Simulation summary

* Al2In3AsSb4 (space group R3m, #160), external pressure of 2 GPa: r2SCAN+rVV10 volume 30.0 Å³/atom
* ordered NiTe0.25S0.75 (space group Pm, #6): r²SCAN density of states within about 0.2 eV of the Fermi level 0.695 states/eV per atom